Simulation summary

According to HSE06, the SnNi2La2(100) surface in P4/mbm (3.7 Å thick film) (remark: doubtful: it includes the strain energy of another functional's geometry) has an E_surf of 1.06 J/m^2. At the PBEsol level, Ga10Rh3IrBa2 in Cm shows an enthalpy of formation of -0.55 eV per atom. At the HSE12 level, a (110) surface slab of MoWGe4 (thickness ~9 Å, V replacing the outermost Mo atoms) shows a calculated band-gap energy of 0.00 eV. At the r2SCAN+SOC level, a neutral As vacancy (next to 3 Al and 1 Ga) in Ga3Al3N4As2 in P3m1 (36-atom cell, from the pure elements) shows an E_form of -0.60 eV. According to r2SCAN, the (010) surface of Sr2AuCu in P21/m (8.9 Å film) has an E_surf of 0.64 J/m^2. At the PBEsol level, gallium-site cobalt in GaRb3F6 in P-1 (substitution level 1/4) shows a M_tot per cell of 4 μB and a largest atomic spin magnetic moment of 3.080 μB. According to HSE06, a sheet of SnSSe has an EA of 5.10 eV. At the PET-OMat-S (machine-learned potential) level, InAlGa8Fe2 in I4/m (remark: doubtful: the cell and its end members may not have kept one structure) shows an E_mix (ref. FeGa4Al and FeGa4In, both I4/mcm) of 5.871 meV/atom. According to LDA, Al4Pd4Ca3 in I-42m has an electronic density of states near the Fermi level (within about 0.4 eV) of 0.480 states/eV per atom. At the PBEsol level, a neutral strontium vacancy (4-fold site) in Bi2ZnSr6 in P31m (pure-element reservoirs, 27-atom supercell) shows an E_form of 0.71 eV. According to HSE06, Al6AsN5 in P31m (remark: doubtful) has a harmonic average of the effective mass of holes over crystal directions of 1.603 m_0. At the PBEsol level, the ZnTi8Sb2(001) surface in C2/m (19.1 Å thick film) shows a vacuum work function of 3.77 eV. According to PBEsol+D3(BJ), silicon-site sulfur in beta-Mg2Si (substitution level 1/16) (remark: doubtful: it includes the strain energy of another functional's geometry) has an energy of substitution of -1.48 eV. According to r2SCAN, carbon-site phosphorus (next to 6 Ta) in MoTa2Zr2C5 in C2/m (substitution level 1/15) has an electronic density of states near the Fermi level (within about 0.4 eV) of 0.249 states/eV per atom. At the r2SCAN+rVV10 level, La2Ir6Zn in P-3m1 shows an electronic density of states near the Fermi level (within about 0.4 eV) of 0.787 states/eV per atom. At the HSE06 level, the Bi2MgBa2(110) surface in Cmc2_1 (14.4 Å thick film) shows an EA of 2.08 eV. At the MACE-MPA-0 (machine-learned potential) level, Al4Mn in I4/m shows a cell volume per atom of 14.0 Å³ per atom. According to rVV10, Mn2SSe2 in R-3m has a bulk modulus K of 37 GPa. At the PBEsol level, a (100) surface slab of Ga2ZnPt2 (slab thickness of about 14 Å, indexed in the ordered cell, Ga atoms nearest the surface replaced with Sn) shows a vacuum work function of 4.76 eV. At the r2SCAN level, tungsten-site vanadium (site 2 of 2) in WN in P6_3mc (substitution level 1/16) shows an energy of substitution of -2.09 eV. According to r2SCAN, the Ga4Zn3Mg2(110) surface in Fmmm (6.6 Å thick film) (remark: doubtful: the cells may differ in a second way, such as a distortion that only some of them made, so their differences needn't come from the stated change) has a film thickness t from the outermost nuclear positions of 5.533 Å. According to rMS-RPBEl, the (100) surface of MgBiS2Br in C2/m (12.6 Å film) has an EA of 3.75 eV. According to GW (G0W0 from PBE), In5Al3As8 in P222 has a calculated maximum gap around the Fermi energy of 1.069 eV and a calculated ε(lowest unoccupied) − ε(highest occupied) of 1.069 eV. According to PET-OMat-S (machine-learned potential), HfTa4Si3 in I4/mcm has a Voigt–Reuss–Hill shear modulus of 103.0 GPa, an E_VRH of 262.0 GPa, a single-crystal elastic constant C11 of 384.0 GPa, a single-crystal elastic constant C12 of 111.5 GPa, a single-crystal elastic constant C13 of 116.9 GPa and a single-crystal elastic constant C33 of 275.7 GPa. According to r2SCAN-L, Sn4SSe7 in Cm (remark: doubtful) has a harmonic average of the effective mass of holes over crystal directions of 1.007 m_0. According to PBEsol, calcium-site zirconium in CuCa2O3 in Immm (substitution level 1/10) has an electronic density of states near the Fermi level (within about 0.4 eV) of 0.216 states/eV per atom. At the PET-OMat-S (machine-learned potential) level, Sr2Ca2SiGe3N4 in Pm shows a bulk modulus K of 72 GPa. At the PBEsol level, germanium-site gallium (site 1 of 3) in Co6HfGe4Si2 in P312 (substitution level 1/12) (remark: doubtful: the cells may differ in a second way, such as a distortion that only some of them made, so their differences needn't come from the stated change) shows an electronic density of states near the Fermi level (within about 0.4 eV) of 0.669 states/eV per atom. According to HSE06, selenium-site sulfur (site 1 of 8) in TlSbSe2 in P1 (substitution level 1/16) (remark: doubtful: it includes the strain energy of another functional's geometry) has an energy of substitution of 0.01 eV. According to vdW-DF-C09, ruthenium-site iridium in RuCa6O8 in Fm-3m (substitution level 1/4) has an electronic density of states near the Fermi level (within about 0.4 eV) of 0.275 states/eV per atom, a DOS spin polarization near E_F of -68.46 %, a M_tot per cell of 7 μB and a largest atomic spin magnetic moment of 1.548 μB. According to HISS, Ba3Hf3AsP5 in Cm has an electronic density of states near the Fermi level (within about 0.4 eV) of 0.071 states/eV per atom and an E_mix (ref. BaHfAs2 and BaHfP2, both R-3m) of 1.812 meV/atom. At the optB88-vdW level, Zn2Hf3Y2 in R3m shows an electronic density of states near the Fermi level (within about 0.4 eV) of 0.727 states/eV per atom.